{"formula": "Ga3PAs2", "sg": "Cm", "case": "+2% uniaxial strain along [010], other dimensions held", "xc": "DFT (PBE)", "average nearest-neighbour interatomic distance [Å]": 2.438, "min. As–1NN distance [Å]": 2.462, "largest As–ligand distance in the first coordination shell [Å]": 2.528}
{"formula": "CaHfO2F2", "sg": "R3m", "case": "-2.4% uniaxial strain along [11-20], other dimensions held", "xc": "DFT-LDA", "average nearest-neighbour interatomic distance [Å]": 2.108, "min. O–1NN distance [Å]": 1.950, "largest O–ligand distance in the first coordination shell [Å]": 2.635}
{"formula": "Mo2Al3", "sg": "I4/mmm, no. 139", "case": "same cell size and shape as Ru2Al3", "xc": "DFT (PBE)", "average nearest-neighbour interatomic distance [Å]": 2.611, "mean distance between the molybdenum site and the 14 closest atoms [Å]": 2.789}
{"formula": "TaC", "sg": "Fm-3m", "case": "on the lattice of VC", "xc": "DFT (PBEsol)", "average nearest-neighbour interatomic distance [Å]": 2.062, "mean distance between the tantalum site and the 6 closest atoms [Å]": 2.062}
{"formula": "SnSi4C5", "sg": "I-4m2, no. 119", "case": "(001) in-plane biaxial strain of +1.5%, no out-of-plane cell relaxation", "xc": "DFT (PBE)", "average nearest-neighbour interatomic distance [Å]": 1.954, "min. C–1NN distance [Å]": 1.919, "largest C–ligand distance in the first coordination shell [Å]": 2.153}
{"formula": "Nb8AsP7", "sg": "C2", "case": "+1.5% biaxial strain in the (001) plane, other dimensions held", "xc": "DFT (PBE)", "average nearest-neighbour interatomic distance [Å]": 2.551, "min. Nb–1NN distance [Å]": 2.532, "largest Nb–ligand distance in the first coordination shell [Å]": 2.621}
{"formula": "GeS2-II", "case": "(110) in-plane biaxial strain of -1.5%, no out-of-plane cell relaxation", "xc": "DFT (PBEsol)", "average nearest-neighbour interatomic distance [Å]": 2.231, "min. S–1NN distance [Å]": 2.231, "largest S–ligand distance in the first coordination shell [Å]": 2.232}
{"formula": "PdTa2S3Se3", "case": "two-dimensional (2D) nanosheet, in-plane uniaxial ε = +4.8%, ⊥ shortest lattice translation, other dimensions kept constant", "xc": "DFT (PBE)", "average nearest-neighbour interatomic distance [Å]": 2.484, "vertical distance between the top and bottom atoms [Å]": 3.657, "min. Se–1NN distance [Å]": 2.500, "largest Se–ligand distance in the first coordination shell [Å]": 3.464}
{"formula": "MnTe", "sg": "P63/mmc, no. 194", "case": "shear strain of +2.25% between the [0001] and [11-20] directions", "xc": "DFT (PBEsol)", "average nearest-neighbour interatomic distance [Å]": 2.757, "min. Mn–1NN distance [Å]": 2.757, "largest Mn–ligand distance in the first coordination shell [Å]": 3.119}
{"formula": "HfZr3O8", "sg": "Amm2, no. 38", "case": "shear strain of +1.8% between the [001] and [010] directions", "xc": "DFT (PBEsol)", "average nearest-neighbour interatomic distance [Å]": 2.070, "min. O–1NN distance [Å]": 2.060, "largest O–ligand distance in the first coordination shell [Å]": 2.594}
{"formula": "Al2SeS", "case": "sheet", "xc": "DFT (PBE)", "average nearest-neighbour interatomic distance [Å]": 2.402, "vertical distance between the top and bottom atoms [Å]": 4.827, "a [Å]": 3.681, "mean distance between the aluminum site and the 4 closest atoms [Å]": 2.450}
{"formula": "Zr3Nb3SnSb", "sg": "R3, no. 146", "case": "shear strain of +3.38% between the [1-100] and [0001] directions", "xc": "DFT (PBEsol)", "average nearest-neighbour interatomic distance [Å]": 2.752, "min. Sn–1NN distance [Å]": 2.969, "largest Sn–ligand distance in the first coordination shell [Å]": 3.090}
{"formula": "Pb2Hg6SeSTe6", "sg": "R3m, no. 160", "case": "same cell size and shape as Cd2Hg6SeSTe6", "xc": "DFT (PBEsol)", "average nearest-neighbour interatomic distance [Å]": 2.741, "mean distance between the lead site and the 4 closest atoms [Å]": 3.023}
{"formula": "LaScMn2O6", "sg": "P-3m1, no. 164", "case": "same cell size and shape as LuScMn2O6", "xc": "DFT (PBEsol)", "average nearest-neighbour interatomic distance [Å]": 1.928, "mean distance between the lanthanum site and the 6 closest atoms [Å]": 2.288}
{"formula": "ZnCdGeSiO6", "sg": "R3, no. 146", "case": "under uniaxial strain of +3% in the [0001] direction, other dimensions fixed", "xc": "r2SCAN meta-GGA", "average nearest-neighbour interatomic distance [Å]": 1.865, "min. Ge–1NN distance [Å]": 1.852, "largest Ge–ligand distance in the first coordination shell [Å]": 1.967}
{"formula": "PdPtCo2O4", "sg": "P2/m, no. 10", "case": "(010) in-plane biaxial strain of +2.25%, no out-of-plane cell relaxation", "xc": "DFT (PBE)", "average nearest-neighbour interatomic distance [Å]": 1.965, "min. Pd–1NN distance [Å]": 2.072, "largest Pd–ligand distance in the first coordination shell [Å]": 2.072}
{"formula": "α-SnO", "sg": "P4/nmm", "case": "-2.25% biaxial strain in the (001) plane, other dimensions held", "xc": "PBE+D3(BJ)", "average nearest-neighbour interatomic distance [Å]": 2.219, "min. Sn–1NN distance [Å]": 2.219, "largest Sn–ligand distance in the first coordination shell [Å]": 2.219}
{"formula": "Cs2TeI6", "sg": "Fm-3m, no. 225", "case": "shear strain of +1.2% between the [110] and [001] directions", "xc": "DFT (PBEsol)", "average nearest-neighbour interatomic distance [Å]": 3.189, "min. Cs–1NN distance [Å]": 4.086, "largest Cs–ligand distance in the first coordination shell [Å]": 4.123}
{"formula": "WCrS2Se2", "sg": "P3m1, no. 156", "case": "(0001) in-plane biaxial strain of -3%, no out-of-plane cell relaxation", "xc": "PBE+D3(BJ)", "average nearest-neighbour interatomic distance [Å]": 2.372, "min. Cr–1NN distance [Å]": 2.278, "largest Cr–ligand distance in the first coordination shell [Å]": 2.400}
{"formula": "TiWNbC2", "sg": "R3m, no. 160", "case": "same cell size and shape as TiWMoC2", "xc": "r2SCAN meta-GGA", "average nearest-neighbour interatomic distance [Å]": 2.118, "mean distance between the niobium site and the 6 closest atoms [Å]": 2.211}
{"formula": "LaMn2Si2", "sg": "I4/mmm, no. 139", "case": "under uniaxial strain of +4.5% in the [110] direction, other dimensions fixed", "xc": "DFT (PBE)", "average nearest-neighbour interatomic distance [Å]": 2.562, "min. Mn–1NN distance [Å]": 2.413, "largest Mn–ligand distance in the first coordination shell [Å]": 2.413}
{"formula": "InBP2", "sg": "R3m", "case": "-3.6% biaxial strain in the (0001) plane, other dimensions held", "xc": "DFT (PBE)", "average nearest-neighbour interatomic distance [Å]": 2.102, "min. P–1NN distance [Å]": 1.926, "largest P–ligand distance in the first coordination shell [Å]": 2.130}
{"formula": "Ta2NbTe6", "sg": "Cm, no. 8", "case": "(100) in-plane biaxial strain of +1.5%, no out-of-plane cell relaxation", "xc": "PBE+D3(BJ)", "average nearest-neighbour interatomic distance [Å]": 2.747, "min. Nb–1NN distance [Å]": 2.677, "largest Nb–ligand distance in the first coordination shell [Å]": 2.914}
{"formula": "Sc3Ge2N3O4", "sg": "I-4m2", "case": "on the lattice of Sc3Si2N3O4", "xc": "r2SCAN meta-GGA", "average nearest-neighbour interatomic distance [Å]": 1.889, "mean distance between the germanium site and the 5 closest atoms [Å]": 1.781}